{"compound": "lead zinc selenide (PbZnSe₂)", "space_group": "Pmmn", "method": "DFT (LDA)", "formation energy [eV/atom]": -0.44}
{"compound": "CaLaFe4Ge4", "space_group": "P4/mmm", "method": "vdW-DF2", "remark": "doubtful: it includes the strain energy of another functional's geometry", "formation energy [eV/atom]": -0.20}
{"compound": "Ti-Rh-Co-Ga compound TiRhCoGa", "space_group": "F-43m", "method": "SevenNet-0 (machine-learned potential)", "remark": "not the ground state", "formation energy [eV/atom]": -0.70}
{"compound": "SrSiOSe₂", "space_group": "P2₁2₁2₁", "method": "r2SCAN+rVV10", "formation energy [eV/atom]": -2.05}
{"compound": "Ti₂SiC", "space_group": "P6₃/mmc", "method": "DFT-r2SCAN", "formation energy [eV/atom]": -0.89}
{"compound": "calcium zinc oxide (CaZn₃O₄)", "space_group": "P1", "system": "P1 ordered phase, 42% dissimilar pairs", "method": "DFT-PBEsol", "formation energy [eV/atom]": -1.80}
{"compound": "ordered Mg₀.₂₅Hg₀.₇₅Te", "space_group": "P-43m", "method": "BEEF-vdW", "formation energy [eV/atom]": -0.24}
{"compound": "Pt-Cu-Au compound Pt₂Cu₃Au₃", "space_group": "P2/m", "system": "P2/m ordered phase, 53% dissimilar pairs", "method": "DFT-r2SCAN", "formation energy [eV/atom]": -0.04}
{"compound": "yttrium selenide (YSe₂)", "space_group": "P4₂/mnm", "method": "BLYP", "formation energy [eV/atom]": -1.40}
{"compound": "Ru3Si2B2", "space_group": "Cmmm", "method": "DFT-PBEsol", "formation energy [eV/atom]": -0.30}
{"compound": "HfZr3O8", "space_group": "C2/m", "method": "revTPSS", "remark": "doubtful: it includes the strain energy of another functional's geometry", "formation energy [eV/atom]": -3.42}
{"compound": "rubidium manganese hydride (Rb₃MnH₆)", "space_group": "Fm-3m", "method": "PET-OMat-S (machine-learned potential)", "formation energy [eV/atom]": -0.14}
{"compound": "BaLaZnNbO₆", "space_group": "P1", "method": "DFT-r2SCAN", "remark": "doubtful: it includes the strain energy of another functional's geometry", "formation energy [eV/atom]": -3.05}
{"compound": "Ni-Au-Cu-Sn compound Ni₂AuCuSn₄", "space_group": "P-3m1", "method": "DFT-r2SCAN", "formation energy [eV/atom]": -0.16}
{"compound": "La4IrO7", "space_group": "C2/m", "method": "DFT-PBEsol", "formation energy [eV/atom]": -3.00}
{"compound": "scandium carbide (Sc₆C)", "space_group": "P-31m", "method": "DFT-r2SCAN", "formation energy [eV/atom]": -0.20}
{"compound": "tantalum vanadium molybdenum silicide (TaV₂Mo₂Si₁₀)", "space_group": "I4/mmm", "method": "DFT-PBEsol", "formation energy [eV/atom]": -0.55}
{"compound": "ordered Ga₂S₂Te₀.₅Se₀.₅", "space_group": "Cm", "method": "r2SCAN+D3(BJ)", "formation energy [eV/atom]": -0.64}
{"compound": "Ta-Mo-Co-Cu compound TaMoCo₃Cu", "space_group": "R3m", "method": "AM05", "remark": "doubtful: it includes the strain energy of another functional's geometry", "formation energy [eV/atom]": 0.01}
{"compound": "Ru-Co compound RuCo₅", "space_group": "Cmmm", "method": "DFT-PBEsol", "formation energy [eV/atom]": 0.13}
{"compound": "Zr-Ni compound Zr₃Ni", "space_group": "Pm-3n", "method": "MACE-MPA-0 (machine-learned potential)", "formation energy [eV/atom]": -0.05}
{"compound": "titanium tungsten carbide (Ti₂WC₂)", "space_group": "P4/mbm", "method": "PET-MAD-S 1.6 (machine-learned potential)", "formation energy [eV/atom]": -0.47}
{"compound": "titanium rhodium zinc germanide (TiRh₄Zn₂Ge)", "space_group": "P4/mmm", "method": "AM05", "remark": "doubtful: it includes the strain energy of another functional's geometry", "formation energy [eV/atom]": -0.68}
{"compound": "KNa5As2", "space_group": "Immm", "method": "DFT-PBEsol", "formation energy [eV/atom]": -0.34}
{"compound": "W-Ta-Co-Ir compound WTaCo₃Ir", "space_group": "R3m", "method": "DFT (LDA)", "remark": "doubtful: it includes the strain energy of another functional's geometry", "formation energy [eV/atom]": -0.20}
{"compound": "Ta₂ReS₂Se₄", "space_group": "P3m1", "method": "RPA@r2SCAN", "formation energy [eV/atom]": -0.70}
{"compound": "iron cobalt antimonide (Fe₄CoSb₄)", "space_group": "I4/m", "method": "DFT-r2SCAN", "formation energy [eV/atom]": 0.06}
{"compound": "Sn₄PbSiN₂", "space_group": "P2/m", "method": "DFT-PBEsol", "formation energy [eV/atom]": 0.36}
{"compound": "W2CrMn", "space_group": "Fm-3m", "method": "SCAN+rVV10", "formation energy [eV/atom]": 0.17}
{"compound": "MgYAu2", "space_group": "P4/mmm", "method": "DFT-HSE06", "formation energy [eV/atom]": -0.73}
{"compound": "Co-Ni-Al compound Co₅NiAl₆", "space_group": "Cmmm", "method": "SOGGA11", "remark": "doubtful: it includes the strain energy of another functional's geometry", "formation energy [eV/atom]": -0.56}
{"compound": "cesium potassium palladium selenide (CsKPdSe₂)", "space_group": "Imm2", "method": "DFT-HSE06", "formation energy [eV/atom]": -1.03}